adsorbate-free AlAs(110), band of the Al-As stretch of AsH bonded to Al and C (mixed with the motion of the slab's own bonds; one mode per cell) at the reacting site after the step AsH2C(CH3)3(g) → AsHC(CH3)3* + H* (at two bonded surface atoms (bare Al and bare As)), supercell cross-section 1.4 nm² by r2SCAN+rVV10 (remark: not checked against measurements; the product may have lower forms) → infrared intensity (per cell, field normal to the surface) 6.4 km/mol
AlN(10-10), with one NH2 on each top Al and one H on each top N, band of the Al-N stretch of NH2 bonded to Al and Hf (one mode per cell) at the reacting site after the step N-H* + Hf(NMe2)4 → N-Hf(NMe2)3* + HNMe2, 0.9 nm² cell by rev-vdW-DF2 (remark: not checked against measurements; the product may have lower forms) → infrared intensity (per cell, field normal to the surface) 22 km/mol
amorphous InGaZnO4 surface carrying 6.9 × 10¹⁴ OH/cm², band of the Ga-O stretch of OH bonded to Ga (2 modes per cell) at the reacting site after the step O-GaMe2* + H2O → O-GaMe(OH)* + CH4 (earlier: GaMe3 binds at O-H and loses Me as CH4), supercell cross-section 1.2 nm² by r2SCAN+rVV10 (remark: not checked against measurements; one small patch, and a learned potential made the glass; the product may have lower forms) → infrared intensity (per cell, field normal to the surface) 14 km/mol
β-Si3N4(0001) (NH2: 6.0 nm⁻², NH: 6.0 nm⁻²), band of the rock of NH2 bonded to Si (3 modes per cell) at the reacting site before the step N-H* + Si(nPr)(OMe)3 → N-Si(nPr)(OMe)2* + MeOH, supercell cross-section 1.5 nm² by r2SCAN+rVV10 (remark: not checked against measurements) → infrared intensity (per cell, field normal to the surface) 4.3 km/mol
(101)-oriented alpha-cristobalite SiO2 with 4.9 Q3 Si-OH surface sites per nm², band of the rock of CH3 bonded to Si (mixed with the antisymmetric Si-C stretch of CH3 bonded to Si; the 3rd highest in wavenumber of 3 such; 2 modes per cell) at the reacting site before the step O-SiMe3* + ZrCl4 → O-ZrCl3* + SiMe3Cl (earlier: SiMe3(NMe2) binds at O-H and loses NMe2 as HNMe2), supercell cross-section 1.6 nm² by rev-vdW-DF2 (remark: not checked against measurements; less sure, as it couples to atoms that were held) → infrared intensity (per cell, field normal to the surface) 0.4 km/mol
Ru(0001) surface with a (2×2) overlayer of O in hcp hollows at 0.25 ML coverage, band of the Ru-O stretch of O bonded to Hf and three Ru (3 modes per cell) at the reacting site after the step Hf(NMe2)4 → Hf(NMe2)3* + NMe2*, supercell cross-section 1.0 nm² by r2SCAN+rVV10 (remark: not checked against measurements; the product may have lower forms) → infrared intensity (per cell, field normal to the surface) 11 km/mol
hydroxyl-covered monoclinic HfO2(001) with 7.6 bridged OH groups per nm², band of the bend of OH bonded to two Hf (the 3rd highest in wavenumber of 3 such; 3 modes per cell) at the reacting site before the step O-H* + O-HfCl3* → (O)2HfCl2* + HCl (earlier: HfCl4 binds at O-H and loses Cl as HCl; one surface proton had also moved), supercell cross-section 1.1 nm² by GGA-PBEsol (remark: not checked against measurements) → infrared intensity (per cell, field normal to the surface) 46 km/mol
bare buckled-dimer Si(100)-p(2×2) surface, band of the rock of CH3 bonded to N (mixed with the antisymmetric deformation of CH3 bonded to N; the highest in wavenumber of 3 such; one mode per cell) at the reacting site after the step SiMe3(NMe2) → SiMe3* + NMe2*, supercell cross-section 1.2 nm² by r2SCAN+rVV10 (remark: not checked against measurements; the product may have lower forms) → infrared intensity (per cell, field normal to the surface) 8.0 km/mol
adsorbate-free Ir(111), band of the C-H stretch of CH bonded to two C and Ru (the lower in wavenumber of 2 such; one mode per cell) at the reacting site after the step Ru(EtCp)2 → C14H17Ru* + H* (Ru(EtCp)2 dissociates at a C-H bond of an ethyl's CH3), supercell cross-section 1.0 nm² by r2SCAN+rVV10 (remark: not checked against measurements; the product may have lower forms) → infrared intensity (per cell, field normal to the surface) 0.3 km/mol
surface-hydroxylated α-Al2O3(0001) with bridge-bonded OH at an areal density of 15.3 nm⁻², band of the O-H stretch of hydrogen-bonded OH bonded to two Al (the higher in wavenumber of 2 such; one mode per cell) at the reacting site before the step O-SiMe3* + TiCl4 → O-TiCl3* + SiMe3Cl (earlier: SiMe3(NMe2) binds at O-H and loses NMe2 as HNMe2), supercell cross-section 1.4 nm² by rev-vdW-DF2 (remark: not checked against measurements) → infrared intensity (per cell, field normal to the surface) 140 km/mol
hydroxylated hexagonal La2O3(0001), with 10.0 OH per nm², band of the O-H stretch of OH bonded to three La (one mode per cell) at the reacting site after the step O-H* + O-HfCl3* → (O)2HfCl2* + HCl (earlier: HfCl4 binds at O-H and loses Cl as HCl), 1.2 nm² cell by r2SCAN+rVV10 (remark: not checked against measurements; one of several forms of this termination; the product may have lower forms) → infrared intensity (per cell, field normal to the surface) 18 km/mol
TiN(111):O (full layer at next-N sites) with H on 1 in 3 O, band of the antisymmetric Mo-O stretch of O bonded to Mo (one mode per cell) at the reacting site after the step O-H* + MoO2Cl2 → O-MoO2Cl* + HCl, supercell cross-section 0.9 nm² by rev-vdW-DF2 (remark: not checked against measurements; an idealized termination; the product may have lower forms) → infrared intensity (per cell, field normal to the surface) 0.4 km/mol
adsorbate-free Rh(111), band of the bend of OH bonded to three Rh (mixed with the antisymmetric Rh-O stretch of OH bonded to three Rh; 2 modes per cell) at the reacting site after the step H2O → OH* + H* (H2O dissociates at a bond to H), supercell cross-section 1.0 nm² by r2SCAN+rVV10 (remark: not checked against measurements; the product may have lower forms) → infrared intensity (per cell, field normal to the surface) 0.0 km/mol
adsorbate-free W(110), band of the rock of CH2 bonded to C and Ru (mixed with the rock of CH3 bonded to C; twist of CH2 bonded to C and Ru; the lower in wavenumber of 2 such; one mode per cell) at the reacting site after the step Ru(dmbd)(CO)3 → Ru(dmbd)(CO)2* + CO* (dmbd = 2,3-dimethylbutadiene), supercell cross-section 1.1 nm² by GGA-PBEsol (remark: not checked against measurements; the product may have lower forms) → infrared intensity (per cell, field normal to the surface) 0.6 km/mol
bare Mo(110), band of the symmetric N-C stretch of CH3 bonded to N (one mode per cell) at the reacting site before the step NMe2* + H* → HNMe2 (earlier: HNMe2 dissociates at a bond to H), 1.1 nm² cell by rev-vdW-DF2 (remark: not checked against measurements) → infrared intensity (per cell, field normal to the surface) 8.0 km/mol
zinc-blende ZnS(110) with 1 ML of H2S (one per surface Zn), one-third dissociated into SH and H, band of the S-H stretch of weakly hydrogen-bonded SH2 bonded to Zn (the 4th highest in wavenumber of 4 such; one mode per cell), supercell cross-section 1.2 nm² by r2SCAN+rVV10 (remark: not checked against measurements) → infrared intensity (per cell, field normal to the surface) 0.0 km/mol
clean β-Ga2O3(010) slab, band of the Si-O stretch of O bonded to two Ga and Si (one mode per cell) at the reacting site after the step SiMe3(NMe2) → SiMe3* + NMe2*, supercell cross-section 1.4 nm² by rev-vdW-DF2 (remark: not checked against measurements; the product may have lower forms) → infrared intensity (per cell, field normal to the surface) 28 km/mol
adsorbate-free Al(111), band of the symmetric Al-N stretch of N bonded to two Al and two C (mixed with the motion of the slab's own bonds; one mode per cell) at the reacting site after the step SiMe3* → SiMe2* + Me* (earlier: SiMe3(NMe2) dissociates at its bond to NMe2), supercell cross-section 1.1 nm² by GGA-PBEsol (remark: not checked against measurements; the product may have lower forms) → infrared intensity (per cell, field normal to the surface) 1.4 km/mol